Relaxed structures from a DFT study of Mg on Al's site at the Al core of the 90° Shockley partial in AlAs (F-43m)

They can include metastable forms and reference structures, such as a clean host or a free molecule. Learned potentials proposed many of the starting structures, and made any amorphous part.

The defect in the dipole's cell (Al287As288Mg, charge -1), relaxed in r2SCAN:
576
Lattice="19.6482 -19.728 0.0167 22.0094 19.728 -0.0284 0 0 16.0645" pbc="T T T"
As 20.438 -16.852 0.018
Al 22.727 -16.004 0.022
As 15.678 -13.574 0.012
As 22.628 -13.547 0.018
Al 17.999 -12.742 0.016
Al 24.91 -12.67 0.011
As 10.99 -10.278 0.021
As 17.98 -10.277 0.012
As 24.895 -10.226 0.009
Al 20.301 -9.448 0.013
Al 27.205 -9.419 0.002
As 20.348 -6.986 0.011
As 27.232 -6.973 0.011
Al 15.724 -6.166 0.004
Al 29.548 -6.192 0.029
Al 8.68 -6.068 0.018
Al 22.668 -6.147 0.014
As 15.849 -3.706 0
As 22.804 -3.687 0.012
As 29.61 -3.735 0.026
As 8.68 -3.563 0.017
Al 3.85 -2.859 0.019
Al 18.209 -2.884 0.006
Al 25.135 -2.851 0.017
As 18.531 -0.435 0.01
Al 1.125 0.423 0.027
Al 20.872 0.418 0.016
Al 7.819 0.623 0.044
As 35.468 2.817 -0.01
As 21.163 2.871 0.004
As 7.594 3.025 -0.004
Al 16.547 3.665 -0.003
Al 23.505 3.712 0.012
Al 37.788 3.688 -0.016
As 16.687 6.124 0.003
As 30.64 6.124 0.016
As 23.625 6.176 0.007
Al 12.153 7.003 -0.012
Al 18.997 6.964 0.001
Al 25.963 6.994 0.014
Al 32.983 6.956 -0.001
As 12.151 9.439 0.001
As 19.048 9.425 0.003
As 26.013 9.469 0.003
Al 14.466 10.199 0.009
Al 21.353 10.271 -0.003
Al 28.346 10.303 0.011
As 14.453 12.63 0.028
As 21.332 12.736 -0.011
As 28.355 12.79 -0.004
Al 16.732 13.481 -0.021
Al 23.642 13.568 -0.011
As 23.545 16.033 -0.02
As 3.491 -0.405 0.093
Al 30.628 3.639 0.061
Al 31.94 -3.026 0.163
As 32.49 -0.621 0.554
As 34.79 -0.631 1.692
As 12.278 -3.646 1.926
As 14.968 -0.397 1.922
As 16.972 -16.858 2.014
Al 19.278 -16.02 2.025
As 19.17 -13.562 2.022
As 26.056 -13.47 2.014
Al 14.469 -12.787 2.022
Al 21.477 -12.727 2.026
As 14.479 -10.302 2.019
As 21.455 -10.269 2.019
As 28.329 -10.233 2.01
Al 16.812 -9.462 2.022
Al 30.646 -9.485 2.022
Al 9.827 -9.42 2.034
Al 23.76 -9.422 2.023
As 30.637 -7.057 2.035
As 16.864 -6.99 2.024
As 23.803 -6.969 2.019
As 9.85 -6.92 2.029
Al 19.202 -6.164 2.021
Al 12.208 -6.116 1.978
Al 26.115 -6.141 2.022
As 19.339 -3.702 2.022
As 26.23 -3.688 2.024
As 5.098 -3.639 2.028
Al 35.152 -3.055 1.981
Al 21.685 -2.858 2.02
Al 14.67 -2.848 1.987
As 22.026 -0.408 2.007
As 28.859 -0.437 2.021
Al 17.343 0.402 1.968
Al 24.409 0.421 1.995
Al 39.317 0.414 1.986
Mg 10.477 0.522 2.032
As 17.687 2.849 1.995
As 4.226 2.896 2.016
As 24.679 2.877 2.004
As 10.855 3.035 2.012
Al 34.169 3.558 2.003
Al 13.155 3.747 2.01
Al 20.013 3.692 2.001
Al 27.059 3.662 2.027
Al 6.461 3.826 2.025
As 27.132 6.142 2.013
As 34.144 6.065 1.995
As 13.265 6.192 2.008
As 20.147 6.153 2.006
Al 29.481 6.947 2.042
Al 15.574 6.967 2.014
Al 22.466 6.995 2.009
Al 8.706 7.064 1.98
As 15.604 9.411 2.025
As 29.512 9.442 2.017
As 22.52 9.462 2.005
Al 17.899 10.247 2.009
Al 24.842 10.296 2.006
As 17.871 12.701 2.005
As 24.836 12.768 1.998
Al 20.16 13.548 1.995
Al 27.162 13.609 2.004
As 20.052 16.006 1.981
Al 22.338 16.849 1.982
As 22.009 19.304 1.989
Al 32.955 -6.348 2.068
Al 28.554 -2.888 2.05
Al 7.447 -2.796 2.052
Al 4.693 0.469 2.062
As 31.744 2.799 2.088
As 32.927 -3.951 2.153
As 7.194 -0.307 2.201
Al 31.152 0.39 2.309
As 11.782 -0.509 3.932
As 38.099 -0.423 3.927
Al 35.62 0.333 3.881
As 20.444 -16.851 4.029
As 15.664 -13.602 4.024
As 22.631 -13.55 4.033
Al 17.987 -12.759 4.028
Al 24.92 -12.694 4.042
As 10.99 -10.297 4.034
As 17.98 -10.293 4.024
As 24.895 -10.246 4.031
Al 20.3 -9.455 4.026
Al 13.318 -9.439 4.022
Al 27.198 -9.426 4.025
As 13.349 -6.952 4.015
As 20.355 -6.994 4.021
As 27.218 -6.986 4.03
Al 29.529 -6.204 4.042
Al 15.699 -6.136 4.023
Al 22.673 -6.145 4.026
Al 8.688 -6.043 4.045
As 36.283 -3.763 4.032
As 15.797 -3.662 4.027
As 22.813 -3.69 4.022
Al 3.827 -2.87 4.025
Al 11.204 -2.853 4.009
Al 18.175 -2.864 4.017
Al 25.142 -2.847 4.041
As 3.5 -0.411 4.014
As 18.454 -0.41 4.007
As 25.487 -0.404 4.026
Al 1.151 0.425 3.995
Al 14.023 0.396 4.036
Al 20.835 0.417 3.994
As 35.414 2.804 3.991
As 14.284 2.858 3.989
As 21.163 2.869 4
As 7.538 3.07 4.048
Al 16.587 3.681 4.012
Al 23.51 3.701 4.007
Al 37.754 3.653 3.985
Al 9.82 3.908 4.016
As 16.702 6.138 4.019
As 23.628 6.169 4.009
As 9.827 6.327 4.009
Al 32.981 6.931 4.014
Al 12.149 7.036 4.012
Al 19.008 6.969 4.015
Al 25.966 6.99 4.014
As 19.051 9.427 4.012
As 12.151 9.468 4.018
As 26.016 9.468 4.01
Al 14.468 10.218 4.041
Al 21.353 10.27 4.011
Al 28.35 10.304 4.019
As 21.327 12.732 4.002
As 28.363 12.796 4.01
Al 16.72 13.514 4.018
Al 23.634 13.562 4.002
As 23.529 16.024 3.988
Al 18.879 16.864 3.976
Al 22.733 -16.006 4.05
As 29.568 -3.774 4.067
As 8.722 -3.524 4.064
Al 31.851 -2.958 4.129
As 32.289 -0.617 4.111
Al 27.874 0.362 4.145
As 28.205 2.833 4.053
Al 30.61 3.591 4.124
As 30.641 6.089 4.066
As 14.452 12.646 4.071
Al 8.063 0.701 4.383
Al 10.387 0.608 5.529
Al 39.305 0.401 5.928
As 16.95 -16.87 6.022
Al 19.263 -16.034 6.034
As 19.163 -13.573 6.036
Al 14.491 -12.767 6.031
Al 21.471 -12.735 6.041
As 14.489 -10.291 6.024
As 21.45 -10.275 6.035
As 28.331 -10.218 6.04
Al 16.819 -9.46 6.026
Al 30.65 -9.465 6.042
Al 9.824 -9.435 6.042
Al 23.754 -9.422 6.035
As 16.87 -6.993 6.015
As 23.799 -6.97 6.035
As 9.843 -6.94 6.048
Al 19.204 -6.164 6.022
Al 12.199 -6.123 6.05
Al 26.111 -6.138 6.037
As 5.02 -3.706 6.032
As 19.336 -3.705 6.01
As 26.232 -3.693 6.048
Al 21.674 -2.86 6.016
Al 35.14 -2.912 6.038
Al 7.331 -2.827 6.047
As 34.883 -0.463 6.034
As 21.976 -0.41 5.992
Al 24.317 0.43 5.999
As 4.203 2.885 6.047
As 17.722 2.854 6.015
As 24.652 2.884 6.02
As 10.95 2.973 5.965
Al 34.227 3.622 6.035
Al 13.242 3.747 6.004
Al 20.039 3.689 6.014
Al 27.022 3.694 6.034
As 34.177 6.108 6.021
As 13.278 6.194 6.007
As 20.159 6.152 6.019
As 27.114 6.164 6.029
Al 15.586 6.976 6.03
Al 22.475 6.985 6.018
Al 8.691 7.077 6.024
As 15.61 9.419 6.045
As 22.515 9.449 6.017
As 29.504 9.444 6.031
Al 17.909 10.244 6.021
Al 24.834 10.272 6.018
As 17.883 12.693 6.013
As 24.807 12.737 6.01
Al 20.164 13.558 6.007
Al 27.126 13.562 6.013
As 20.054 16.019 5.985
Al 22.342 16.858 5.995
As 22.037 19.317 5.976
As 26.049 -13.488 6.064
As 30.649 -7.032 6.051
Al 32.952 -6.26 6.09
As 32.918 -3.834 6.145
As 12.264 -3.649 6.077
Al 14.66 -2.814 6.061
Al 28.533 -2.797 6.058
As 6.76 -0.418 6.133
As 29.109 -0.443 6.079
Al 4.49 0.427 6.083
Al 17.354 0.406 6.059
As 31.893 2.755 6.135
Al 6.458 3.795 6.078
Al 29.465 6.958 6.052
As 14.978 -0.361 6.155
Al 32.458 0.315 6.295
As 10.183 -0.427 7.771
Al 27.772 0.374 7.899
Al 36.023 0.398 7.944
As 20.425 -16.858 8.048
As 15.679 -13.575 8.042
Al 17.999 -12.745 8.044
As 17.979 -10.282 8.037
As 24.891 -10.228 8.047
Al 13.322 -9.473 8.038
Al 20.298 -9.449 8.04
Al 27.197 -9.409 8.044
As 13.379 -7.001 8.026
As 20.343 -6.988 8.035
As 27.227 -6.967 8.048
Al 15.722 -6.172 8.028
Al 22.659 -6.145 8.036
As 36.301 -3.8 8.013
As 15.857 -3.713 8.016
As 22.781 -3.688 8.033
Al 3.825 -2.866 8.05
Al 18.214 -2.881 8.026
Al 10.846 -2.812 7.961
Al 25.101 -2.844 8.025
As 18.571 -0.437 8.004
As 25.401 -0.397 8.021
As 38.329 -0.439 8.005
Al 20.886 0.42 8.009
As 28.172 2.837 8.037
As 35.473 2.826 8.039
As 7.617 2.887 8.034
As 21.175 2.873 8.027
As 14.391 3.017 8.02
Al 23.51 3.708 8.03
Al 37.789 3.692 8.017
Al 9.867 3.796 7.982
Al 16.677 3.755 8.027
As 9.84 6.237 8.002
As 16.747 6.195 8.035
As 23.623 6.17 8.033
Al 32.968 6.932 8.025
Al 12.15 7.006 8.015
Al 19.045 7.002 8.03
Al 25.956 6.984 8.039
As 12.152 9.441 8.021
As 19.067 9.453 8.031
As 25.995 9.45 8.032
Al 21.368 10.282 8.025
Al 28.325 10.264 8.04
As 21.332 12.742 8.017
As 28.303 12.734 8.028
Al 16.731 13.488 8.021
Al 23.638 13.565 8.019
As 23.528 16.025 8.007
Al 18.905 16.825 8.01
Al 22.713 -16.014 8.062
As 22.623 -13.553 8.052
Al 24.904 -12.674 8.055
As 10.983 -10.299 8.053
Al 29.542 -6.188 8.057
Al 8.615 -6.146 8.054
As 8.526 -3.685 8.063
As 29.596 -3.742 8.062
As 3.465 -0.415 8.123
Al 1.122 0.416 8.053
Al 7.913 0.41 8.123
Al 30.583 3.573 8.089
As 30.63 6.077 8.055
Al 14.459 10.229 8.051
As 14.439 12.67 8.083
Al 31.911 -3.024 8.217
Al 13.959 0.616 8.246
As 32.419 -0.617 8.689
Al 11.651 0.625 9.398
As 34.736 -0.618 9.764
As 12.273 -3.603 9.9
As 16.982 -16.853 10.046
As 26.056 -13.514 10.039
As 14.48 -10.315 10.047
As 21.448 -10.27 10.05
As 28.33 -10.249 10.038
Al 16.812 -9.472 10.047
Al 30.651 -9.505 10.044
As 30.647 -7.079 10.048
As 16.867 -7.004 10.043
As 23.786 -6.97 10.047
Al 19.199 -6.17 10.046
Al 12.202 -6.092 9.99
Al 26.096 -6.149 10.048
As 19.334 -3.708 10.044
As 26.185 -3.696 10.042
Al 35.154 -3.039 10.024
Al 21.668 -2.858 10.042
Al 14.713 -2.837 10.003
As 15.27 -0.438 10.035
As 21.958 -0.405 10.045
As 28.753 -0.449 9.984
Al 17.541 0.4 10.042
Al 24.293 0.442 10.021
Al 39.377 0.427 10.018
As 4.219 2.874 10.045
As 10.956 2.946 9.973
As 17.751 2.86 10.036
As 24.654 2.89 10.049
Al 34.176 3.563 10.035
Al 20.055 3.7 10.043
Al 27.031 3.685 10.047
Al 6.476 3.766 10.011
Al 13.224 3.805 10.005
As 34.134 6.065 10.031
As 13.287 6.239 10.037
As 20.169 6.16 10.04
Al 8.698 7.046 10
Al 15.599 6.989 10.041
Al 22.479 6.997 10.042
As 29.511 9.435 10.048
As 22.521 9.461 10.037
Al 17.912 10.251 10.042
Al 24.839 10.288 10.039
As 17.883 12.701 10.037
As 24.819 12.754 10.031
Al 20.171 13.544 10.03
Al 27.14 13.587 10.037
As 20.068 16 10.017
Al 22.351 16.845 10.021
As 22.05 19.302 10.042
Al 19.285 -16.018 10.058
As 19.17 -13.56 10.053
Al 14.468 -12.795 10.051
Al 21.474 -12.728 10.056
Al 9.827 -9.424 10.063
Al 23.749 -9.422 10.051
As 9.849 -6.925 10.056
Al 32.944 -6.305 10.135
As 5.048 -3.673 10.063
Al 28.5 -2.908 10.052
Al 7.371 -2.798 10.103
Al 4.659 0.432 10.114
As 27.119 6.157 10.052
Al 29.475 6.942 10.066
As 15.615 9.429 10.052
As 31.737 2.763 10.151
As 32.9 -3.877 10.253
As 7.035 -0.347 10.265
Al 31.018 0.386 10.428
As 11.808 -0.399 11.68
As 38.15 -0.427 11.945
Al 35.754 0.402 11.862
Al 24.912 -12.71 12.049
Al 27.182 -9.462 12.047
Al 13.32 -9.44 12.043
As 13.358 -6.955 12.015
Al 15.713 -6.158 12.047
As 29.484 -3.91 12.043
As 15.831 -3.694 12.035
Al 18.2 -2.872 12.05
Al 11.229 -2.776 11.963
As 25.366 -0.405 12.045
Al 14.1 0.379 11.997
Al 27.684 0.411 11.974
As 35.45 2.846 12.019
As 14.298 2.858 11.998
As 7.561 3.01 12.042
Al 16.599 3.677 12.03
Al 37.79 3.683 12.016
Al 9.842 3.829 11.981
As 16.712 6.134 12.045
As 9.843 6.264 11.999
Al 32.978 6.943 12.045
Al 12.148 7.032 12.038
Al 19.017 6.966 12.045
As 19.057 9.422 12.045
As 26.018 9.48 12.048
Al 21.359 10.266 12.046
Al 28.354 10.315 12.047
As 21.334 12.726 12.038
As 28.372 12.807 12.039
Al 16.733 13.498 12.048
Al 23.639 13.557 12.04
As 23.533 16.018 12.032
Al 18.898 16.847 12.007
As 20.446 -16.853 12.066
Al 22.736 -16.014 12.067
As 15.675 -13.583 12.057
As 22.624 -13.559 12.064
Al 17.997 -12.75 12.059
As 10.988 -10.289 12.067
As 17.979 -10.287 12.056
As 24.878 -10.265 12.054
Al 20.298 -9.453 12.057
As 20.344 -6.994 12.054
As 27.183 -7.03 12.053
Al 29.505 -6.323 12.056
Al 22.659 -6.149 12.055
Al 8.699 -6.024 12.066
As 36.302 -3.776 12.052
As 22.781 -3.692 12.054
As 8.742 -3.5 12.072
Al 3.828 -2.874 12.068
Al 25.101 -2.86 12.05
As 3.5 -0.417 12.095
As 18.55 -0.425 12.101
Al 1.166 0.426 12.06
Al 20.881 0.423 12.08
As 28.187 2.844 12.077
As 21.17 2.877 12.062
Al 23.506 3.718 12.056
As 30.633 6.102 12.101
As 23.629 6.182 12.054
Al 25.964 7.005 12.054
As 12.148 9.463 12.051
Al 14.469 10.204 12.068
As 14.461 12.634 12.098
Al 31.707 -3.048 12.25
Al 30.608 3.611 12.153
Al 8.124 0.628 12.324
As 31.175 -0.63 12.756
Al 10.468 0.619 13.429
As 28.894 -0.605 13.847
As 34.848 -0.487 13.893
Al 12.219 -6.122 14.041
As 12.31 -3.651 14.016
Al 28.479 -3.025 14.049
Al 35.139 -2.949 14.038
Al 39.318 0.413 13.971
As 10.922 2.988 13.978
Al 13.212 3.745 13.995
Al 6.463 3.815 14.034
As 34.191 6.148 14.05
As 13.273 6.189 14.036
Al 8.706 7.052 14.016
As 17.891 12.681 14.044
As 24.824 12.749 14.049
Al 20.171 13.55 14.041
Al 27.147 13.579 14.047
As 20.064 16.013 14.02
Al 22.351 16.855 14.033
As 22.036 19.315 14.021
As 16.961 -16.862 14.056
Al 19.275 -16.028 14.069
As 19.163 -13.569 14.071
As 26.052 -13.478 14.073
Al 14.507 -12.744 14.065
Al 21.471 -12.736 14.071
As 14.494 -10.272 14.054
As 21.442 -10.278 14.068
As 28.333 -10.24 14.057
Al 16.826 -9.454 14.063
Al 30.651 -9.485 14.081
Al 9.829 -9.415 14.076
Al 23.746 -9.438 14.062
As 30.645 -7.053 14.087
As 16.874 -6.99 14.055
As 23.777 -6.987 14.065
As 9.858 -6.917 14.07
Al 32.955 -6.304 14.113
Al 19.207 -6.165 14.063
Al 26.089 -6.187 14.066
As 5.062 -3.685 14.069
As 19.341 -3.707 14.059
As 26.161 -3.739 14.065
Al 14.699 -2.864 14.055
Al 21.68 -2.861 14.069
Al 7.393 -2.829 14.083
As 15.007 -0.414 14.112
As 22 -0.411 14.083
Al 4.537 0.439 14.131
Al 17.378 0.404 14.092
Al 24.329 0.445 14.074
As 4.219 2.89 14.07
As 17.689 2.852 14.06
As 24.652 2.895 14.067
Al 20.017 3.69 14.065
Al 27.016 3.703 14.064
Al 34.268 3.678 14.064
As 20.148 6.151 14.061
As 27.118 6.173 14.066
Al 15.583 6.957 14.052
Al 22.468 6.99 14.062
Al 29.464 6.985 14.084
As 15.614 9.397 14.068
As 22.518 9.454 14.057
As 29.507 9.469 14.063
Al 17.909 10.231 14.052
Al 24.839 10.282 14.057
As 32.923 -3.872 14.167
As 6.856 -0.407 14.173
As 31.935 2.826 14.162
Al 32.616 0.435 14.4
As 11.149 -0.303 15.709
Al 35.966 0.378 15.88
As 36.299 -3.803 16.026
Al 11.083 -2.763 15.975
As 25.551 -0.405 16.013
As 38.284 -0.44 16.004
Al 27.948 0.417 16.017
Al 13.696 0.456 16.012
As 14.209 2.878 16.046
As 28.229 2.865 16.044
Al 9.885 3.841 16.024
As 9.835 6.269 16.025
Al 18.899 16.825 16.029
Al 13.329 -9.454 16.07
As 13.378 -6.982 16.05
